First-principles data

| Crystal | Space group | Theory | Result |
|---|---|---|---|
| NbV2S | Cmcm | r²SCAN | imaginary part of the dielectric constant due to interband transitions at 0.5 eV 96; imaginary part of the dielectric constant due to interband transitions at 0.75 eV 59; imaginary part of the dielectric constant due to interband transitions at 1 eV 55; imaginary part of the dielectric constant due to interband transitions at 1.25 eV 40; imaginary part of the dielectric constant due to interband transitions at 1.5 eV 31; imaginary part of the dielectric constant due to interband transitions at 2 eV 26 |
| LaNi2Ge2 | I4/mmm | r²SCAN | imaginary part of the dielectric constant due to interband transitions at 3 eV 9.2; imaginary part of the dielectric constant due to interband transitions at 5 eV 11 |
| CaPd2Ag | P4/mmm | r²SCAN | imaginary part of the dielectric constant due to interband transitions at 0.5 eV 0.00; imaginary part of the dielectric constant due to interband transitions at 0.75 eV 0.04; imaginary part of the dielectric constant due to interband transitions at 1 eV 7.5; imaginary part of the dielectric constant due to interband transitions at 1.25 eV 14; imaginary part of the dielectric constant due to interband transitions at 1.5 eV 24; imaginary part of the dielectric constant due to interband transitions at 2 eV 14 |
| Sc4Zr | I4/m | r²SCAN | imaginary part of the dielectric constant due to interband transitions at 0.5 eV 71; imaginary part of the dielectric constant due to interband transitions at 0.75 eV 49; imaginary part of the dielectric constant due to interband transitions at 1 eV 34; imaginary part of the dielectric constant due to interband transitions at 1.25 eV 29; imaginary part of the dielectric constant due to interband transitions at 1.5 eV 22; imaginary part of the dielectric constant due to interband transitions at 2 eV 15 |